DFT results

compound  symmetry  case  method  remark  result
the reaction Sc(CH3CH(CH2)CH3)Br2* + H* → ScBr2* + CH3CH(CH3)CH3* on Al/Sc-terminated Al3Sc(111)  -  -  rev-vdW-DF2  the saddle is only one stage's, and another may be higher; DFT didn't follow the whole path  TS Sc···C distance (bond cleavage) 2.33 Å; C-H bond length in the transition state (forming bond) 1.63 Å; absolute value of the transition-state imaginary frequency, frozen slab 847 cm⁻¹; Bader charge on the adsorbate in the transition state (net) -0.68 e; ΔE_ZPE‡ for the forward reaction -0.01 eV
gallium phosphide  -  zinc in an interstitial position  r2SCAN  the guest may have taken a host atom's site; this charge state isn't settled  nearest-neighbor Zn-P distance (charge state 0) 2.23 Å
Rh  Fm-3m  cleavage through a sheet of interstitial H in the (111) plane, 4.0 H per nm² or 1 per 4 primitive cells of the plane, neutral cell, cut between atomic planes 2.19 Å apart, with H on the relaxed surface after cleaving  r2SCAN  -  QTAIM atomic charge q(H) -0.19 e; minimum H-Rh distance 1.841 Å; height h_H above the highest host surface atom 0.96 Å
Al(CH₃)Cl₂* → AlCl₂* + CH₃* on Al-terminated Al₃Ti(110)  -  -  optB88-vdW//rev-vdW-DF2  this method puts whole depositions too far uphill  ΔE_rxn (species adsorbed separately) 0.38 eV
iridium  No. 225  unsupported (110) film with a thickness of 1.09 nm, made, 8 atomic planes, ordered array of 9.5 H adatoms per nm² on the upper surface, at 300 K, current flow in the [11̄0] direction  PBEsol on rescaled r2SCAN geometries  not checked against measurements  Sharvin conductance per unit width with EF shifted by -0.2 eV 18.9 G₀/nm; Sharvin conductance per unit width with EF shifted by -0.1 eV 21.9 G₀/nm; Sharvin conductance per unit width with EF shifted by +0.1 eV 21.0 G₀/nm; Sharvin conductance per unit width with EF shifted by +0.2 eV 22.1 G₀/nm
bare Co(0001)  -  reaction EtOH → C2H5O* + H* (by C-H scission; EtOH = ethanol), 0.84 nm² cell, gas at 10 Pa  transition-state theory on rev-vdW-DF2//r2SCAN+rVV10  this method missed its lab check on sticking probabilities  log k (base 10, k in s⁻¹) for the surface reaction from the adsorbed state at 250 °C 5.2
β-gallium(III) oxide  -  nitrogen substitutional on oxygen paired with a nitrogen substitutional on oxygen, charge +1, spin 1/2, on the O site with 3 Ga at a mean 1.87 Å and the O site with 3 Ga at a mean 1.87 Å, about C2h symmetry, nucleus: Ga with 5 O at 1.90 to 2.08 Å and 1 N at 2.30 Å, 2.3 Å from the atom with the most spin, mean of 2 alike  HSE06  this charge is never the stable one  e²qQ/h for ⁶⁹Ga 19.3 MHz; EFG asymmetry parameter η 0.59; Voronoi atomic spin population ρ 0.028 electrons; s contribution to the site's PAW-sphere spin magnetisation 0.004 electrons; spin-up minus spin-down p occupation in the atom's PAW sphere 0.011 electrons; Nd↑ − Nd↓ in the atom's PAW sphere 0.010 electrons
(LiH)2(g) → 2 LiH(g)  -  -  ωB97M-V//ωB97X-D3(BJ)  not checked against measurements  bond dissociation energy D_0 1.89 eV
calcium orthostannate  No. 61  -  r2SCAN+rVV10 with PBEsol's Born charges and ε∞  -  static dielectric constant κ (at 0 K) 12.4
(415̄3) twin boundary in Mg-type Ru  -  -  PBEsol  not checked against measurements  work of separation 4.97 J m-2
alpha-aluminium fluoride  -  nitrogen in an interstitial position  r2SCAN  -  net atomic charge of N from Bader analysis, defect charge state +1 0.40 e; net atomic charge of N from Bader analysis, defect charge state 0 -0.51 e; net atomic charge of N from Bader analysis, defect charge state -1 -1.19 e
the reaction SiH3CH2CHCH2* → SiH2CH2CHCH2* + H* on Si-terminated MnP-type RhSi(011) (axes b < a < c)  -  -  RPBE//rev-vdW-DF2  it probably has a faster way to split; the saddle is mainly another motion than the bond's breaking  ETS − EIS, with the adsorbed reactant as initial state 0.35 eV; ETS relative to the gas-phase reactant 0.25 eV
Ge(GeH₃)F₂-GeH₃ + CH3COOOH reaction (aqueous Ge-Ge oxidation, cluster model of Ge)  -  3 more waters included explicitly, 1 mol dm⁻³ etchant, oxidation proceeds stepwise  ωB97M-V/SMD//B3LYP-D4  this method missed its lab check; the change with temperature is unreliable; ωB97M-V's barriers for Ge and SiGe are far above those from measured etch rates  Gibbs free energy barrier at 80 °C (largest rise from the reactants or any preceding minimum) 123.2 kJ mol⁻¹; base-10 logarithm of the per-bond Eyring rate in s⁻¹ at 80 °C and an etchant concentration of 1 mol L⁻¹ -5.4
tin-doped Hf₀.₅Zr₀.₅O₂ in the polar Pca2_1 phase, Sn on 6.25% of cation sites  -  (111) film, 0% biaxial strain, Hf₁₅Zr₁₅Sn₂O₆₄ SQS cell, single domain, axis 1 = long axis, axis 3 ∥ P (fluorite reference)  r2SCAN+rVV10  not checked against measurements  elastic stiffness coefficient c11 (Voigt notation) 357 GPa; elastic stiffness coefficient c22 (Voigt notation) 397 GPa; elastic stiffness coefficient c33 (Voigt notation) 382 GPa; elastic stiffness coefficient c23 (Voigt notation) 125 GPa; elastic stiffness coefficient c13 (Voigt notation) 96 GPa; elastic stiffness coefficient c12 (Voigt notation) 138 GPa
a 6-atom Au cluster on hydroxylated α-Al2O3(0001), with 15.3 bridging OH per nm²  -  unreacted with the surface  r2SCAN+rVV10  this method missed its lab check; a larger cell may hold a lower, longer shape; the flat form isn't level  energy of the heaped or upright form less the flat-lying form 0.03 eV
SiOCH model surface of methylated a-SiO₂ (2.8 Si-CH₃/nm², 1.4 OH/nm²)  -  HfCl4 adsorbed on a full inhibitor layer of (dimethylamino)trimethylsilane (bound by SiMe3(NMe2) + H* → SiC3H9* + C2H7N; 0.7 per nm²), surface cell area 1.45 nm²  HSE06-D3(BJ)//r2SCAN+rVV10  not checked against measurements; one patch of a glass that a learned potential made; the slab may have a lower form  molecular ΔE_ads (negative for binding) -0.63 eV